[HSE06+SOC] Ag2BaSiSe4 in I222, no. 23, positive charge carriers (holes): Seebeck coefficient at 300 K and a carrier concentration of 1e+18 cm⁻³ = 362 μV/K, Seebeck coefficient at 300 K and a carrier concentration of 1e+19 cm⁻³ = 176 μV/K, Seebeck coefficient at 300 K and a carrier concentration of 1e+20 cm⁻³ = 51 μV/K
[r2SCAN+rVV10] ULi2K2Se4 in C2/m, no. 12, at 300 K: a-axis κph within one 100 nm crystallite = 1.4 W m-1 K-1, phonon thermal conductivity in the b direction inside one 100 nm grain = 2.7 W m-1 K-1, c-axis κph within one 100 nm crystallite = 0.85 W m-1 K-1
[r²SCAN] Al(SO4)F in C2/c: mean on-site force constant Φii of Al = 333 N/m, mean on-site force constant Φii of S = 1323 N/m, mean on-site force constant Φii of O = 416 N/m, mean on-site force constant Φii of F = 186 N/m
[r2SCAN+SOC] NiTa2Se7 in C2/m, no. 12 (remark: The undoped crystal's own electrons and holes change the coefficient by 10 μV/K or more up to 10²⁰ per cm³ at 300 K, up to 10²¹ at 600 K and up to 10²¹ at 900 K, and the second set's often at heavier doping and lower temperature too. Those values, of which some even have their sign reversed, hang on the overlap, and on giving electrons and holes the same relaxation time. r2SCAN can close a real gap. HSE06 gives these bands no gap): intrinsic thermopower at 300 K = -6 μV/K, intrinsic thermopower at 600 K = 1 μV/K, intrinsic thermopower at 900 K = 5 μV/K